Computed values

We ran r²SCAN on a Ga atom (bonded to 4 O; 2.80 Å from the defect) at an O vacancy holding one H (charge +1; as H on metal; the missing O was bonded to 1 In, 2 Ga and 1 Zn; nearest metals Ga at 1.8 Å, In at 2.0 Å, Ga at 2.6 Å, Zn at 3.1 Å and Ga at 3.2 Å) in amorphous In-Ga-Zn-O (In:Ga:Zn = 3:2:1) (remark: not checked against measurements; a learned potential made the glass; without the cell's charged background, about 0.2 eV higher per unit of positive charge; with the core hole its sign may differ) and found that its initial-state ΔBE(Ga 1s) vs. the Ga mean in the defect-free film is -0.24 eV and its defect-induced initial-state shift in the Ga 1s binding energy of the same atom is -0.04 eV.

When 180° domain wall on (010) in ferroelectric orthorhombic Pca2_1 HfO2 with N substituted for O at the wall (with the tetragonal pattern kept and the polar layers in register, at -2% biaxial strain across the polar axis, charge -1, defect at (0.25, 0.75, 0.25) of the non-polar parent's cell, 3-fold O site, one defect per 52 Å² of wall) is calculated with r2SCAN+rVV10 (remark: not checked against measurements; uncorrected for its images' field, which can attract the wall), the absolute energy difference between the two domains is 0.001 eV.

We ran LC-ωPBE-D3(BJ)/SMD//B3LYP-D4 with no outer waters on the aqueous conversion of [Sr(C4H4O6)(OH)(H2O)5]⁻ (distorted pentagonal bipyramidal, singlet, ligand bound by 1 carboxyl O, protonated at alcohol O ×2) to [Sr(C4H4O6)(OH)(H2O)4]⁻ (capped octahedral, singlet, ligand bound by 2 carboxyl O, protonated at alcohol O ×2) (balanced by liquid water; ligand, in any protonation state: L-tartrate) (remark: not checked against measurements) and found that its standard Gibbs energy change at 25 °C is 3.9 kJ mol⁻¹.

When CH3OH adsorbed on Ru(0001) precovered with 1.9 chd per nm² (1.59 nm² cell, chd: 1,3-cyclohexadiene) is calculated with RPBE//rev-vdW-DF2 (remark: the same calculation in rev-vdW-DF2 missed its lab check on clean surfaces), the chemisorption or physisorption energy (negative if bound) is 0.11 eV.

We ran PBEsol ΔSCF on HSE06 geometries on a Si atom (bonded to 2 O at 1.64 to 1.67 Å and 2 Si at 2.34 to 2.39 Å; bonded to the added O; 0.4 Å into the Si0.75Ge0.25 from the Si0.75Ge0.25/SiO2 interface at the channel's upper face) at an O vacancy with added H and OH (charge 0; 0.2 Å into the amorphous SiO2 from the Si0.75Ge0.25/SiO2 interface at the channel's upper face) in a stack of Si0.75Ge0.25(001) channel strained to Si with HfO2/SiO2 as gate dielectric (remark: atoms' shifts narrowly missed their lab check; one small model of the interface; the alloy is an ordered stand-in; the frozen core made Si's shifts 12% too large in test molecules) and found that its Si 2p core-level shift relative to the mean binding energy inside defect-free Si0.75Ge0.25 is 1.71 eV, its initial-state contribution to the Si 2p core-level shift relative to the mean line position inside defect-free Si0.75Ge0.25 is 1.02 eV and its final-state contribution to the Si 2p binding-energy shift relative to the mean line inside defect-free Si0.75Ge0.25 is 0.69 eV.

When an Os(Mg) center in magnesium monoxide (charge -1, spin 1/2, about D4h symmetry, nucleus: Mg with 6 O at 2.08 to 2.13 Å, 2.94 Å from the atom with the most spin, mean of 4 alike) is calculated with PBEsol on HSE06 geometries, the ²⁵Mg NQCC is -0.89 MHz and the atomic spin population (Voronoi partitioning) is 0.002 electrons.

We ran PBEsol on a single Cu atom adsorbed on Re(0001) (remark: the same calculation in r2SCAN+rVV10 missed its lab check on metal adatoms) and found that its adsorption energy relative to the free atom (negative = bound) is -3.707 eV.

We ran r²SCAN on an O atom (bonded to 1 Ga and 2 Zn; 3.13 Å from the defect) at an O vacancy holding two H (charge 0; as two H on metals; the missing O was bonded to 1 Ga and 3 Zn; nearest metals Ga at 1.7 Å, Zn at 2.2 Å, Zn at 2.4 Å, Zn at 2.5 Å and Zn at 3.3 Å) in amorphous Ga-Zn oxide (Ga:Zn = 1:2) (remark: not checked against measurements; a learned potential made the glass; includes a lasting rearrangement of the glass; with the core hole its sign may differ) and found that its initial-state ΔBE(O 1s) vs. the O mean in the defect-free film is 0.00 eV and its defect-induced initial-state shift in the O 1s binding energy of the same atom is 0.08 eV.

We ran r²SCAN on NbN (space group Fm-3m) (under a constant hydrostatic tension of 2 GPa, in tension along [100], other stresses relaxed, stress and strain counted from the hydrostatic state) (remark: in r2SCAN the structure is unstable, or nearly so, even before it's strained) and found that its length of the most stretched Nb–N bond at 0% tensile strain is 2.210 angstrom, its length of the most stretched Nb–N bond at 1% tensile strain is 2.232 angstrom, its length of the most stretched Nb–N bond at 2.5% tensile strain is 2.265 angstrom, its length of the most stretched Nb–N bond at 5% tensile strain is 2.321 angstrom, its length of the most stretched Nb–N bond at 7.5% tensile strain is 2.376 angstrom and its length of the most stretched Nb–N bond at 10% tensile strain is 2.431 angstrom.

We ran r²SCAN on interstitial H near the interface of Si3N4 on the polar faces of GaN (1.0 Å inside the amorphous Si3N4 from interface 1, where it meets the Ga face (0001) of GaN, charge +1 geometry bonded to 1 N, charge -1 geometry bonded to 1 Si) (remark: one site in one model; shallow levels aren't counted; the defect moves or rebonds away from this site) and found that its stable charge state q at EF = EV (GaN) is 1 e and its stable defect charge state at EF = EC of GaN is -1 e.

We ran LAK on r2SCAN geometries on InAlP2 (space group P-4m2) with 12.5% of the In atoms replaced by Mg (1.4×10²¹ cm⁻³) (chemically ordered alloy, periodic neutral impurities, r2SCAN lattice of the undoped host, spin-orbit coupling neglected) (remark: not checked against measurements) and found that its impurity scattering potential for holes (rms matrix element times cell volume) at q = 0.78 Å⁻¹ and 0.21 eV from the valence band edge is 35 eV Å³.

When the band of the bend of OH bonded to Si (the higher in wavenumber of 2 such; one mode per cell) at the reacting site after the step O-H* + Hf(MeCp)2Me(OMe) → O-Hf(MeCp)Me(OMe)* + MeCpH on alpha-cristobalite SiO2 (101) surface carrying 4.9 × 10¹⁴ single silanols/cm² (1.6 nm² supercell) is calculated with PBEsol (remark: such values missed their lab check in r2SCAN+rVV10; the product may have lower forms), the vibrational frequency in the harmonic approximation is 1093 cm⁻¹.